La5Ag4Al (space group P4/mmm, tetragonal) by r²SCAN => D(E) averaged from about 0.4 eV below to about 0.4 eV above EF 0.926 states/eV per atom
Hf4Nb2Al3C3 (space group C2/c, monoclinic), neutral native C interstitial, supercell of 24 atoms by PBEsol => D(E) averaged from about 0.4 eV below to about 0.4 eV above EF 0.376 states/eV per atom
La5Sn3O (space group P63/mcm, hexagonal) by LDA => D(E) averaged from about 0.4 eV below to about 0.4 eV above EF 0.709 states/eV per atom
Ta6W5Al (space group C2/m, monoclinic) by r2SCAN+SOC => D(E) averaged from about 0.4 eV below to about 0.4 eV above EF 0.665 states/eV per atom
V4Cr3Ru (space group Pmmm), neutral O interstitial, 32-atom cell by PBEsol => D(E) averaged from about 0.4 eV below to about 0.4 eV above EF 0.676 states/eV per atom
WNbVCrC3 (space group Pm, monoclinic) by HSEsol => D(E) averaged from about 0.4 eV below to about 0.4 eV above EF 0.437 states/eV per atom
TaTi4C5 (space group I4/m) by r²SCAN => D(E) averaged from about 0.4 eV below to about 0.4 eV above EF 0.199 states/eV per atom
NiAg4Al5 (space group Pm, monoclinic) by WC => D(E) averaged from about 0.4 eV below to about 0.4 eV above EF 0.277 states/eV per atom
CaNb2Ru3 (space group P4/mmm) by r2SCAN+SOC => D(E) averaged from about 0.4 eV below to about 0.4 eV above EF 0.603 states/eV per atom
NiBiSe (space group P213, cubic), neutral Bi antisite on the Ni site, supercell of 24 atoms by HSE06 => D(E) averaged from about 0.4 eV below to about 0.4 eV above EF 0.322 states/eV per atom
Sc4Pt2AgZn (space group R-3m, rhombohedral), neutral Sc antisite on the Pt site, supercell of 32 atoms by PBEsol => D(E) averaged from about 0.4 eV below to about 0.4 eV above EF 0.839 states/eV per atom
Co3NiAl4 (space group P4/mmm, tetragonal) by r²SCAN => D(E) averaged from about 0.4 eV below to about 0.4 eV above EF 0.363 states/eV per atom, near-EF spin polarization 24.67 %, largest atomic spin magnetic moment 0.641 μB
NiAs-type titanium monoselenide, Ru substitutional on Ti, site fraction 1/18 by AM05 => D(E) averaged from about 0.4 eV below to about 0.4 eV above EF 0.788 states/eV per atom
V3W5 (space group P4/mmm), neutral V-on-W antisite (next to 5 V and 9 W), 32-atom cell by optB88-vdW => D(E) averaged from about 0.4 eV below to about 0.4 eV above EF 0.670 states/eV per atom
CuAl2-type iron digermanide, Ru substitutional on Fe, site fraction 1/8 by optB86b-vdW => D(E) averaged from about 0.4 eV below to about 0.4 eV above EF 0.558 states/eV per atom, near-EF spin polarization -25.10 %, net μ_spin per cell 8.783 μB, largest atomic spin magnetic moment 1.408 μB
Ti3Al2 (space group R-3m, rhombohedral), Hf substitutional on Ti (next to 7 Al and 7 Ti), site fraction 1/21 by HLE17 (remark: doubtful) => D(E) averaged from about 0.4 eV below to about 0.4 eV above EF 0.767 states/eV per atom, near-EF spin polarization -16.19 %, net μ_spin per cell 10.64 μB, largest atomic spin magnetic moment 1.253 μB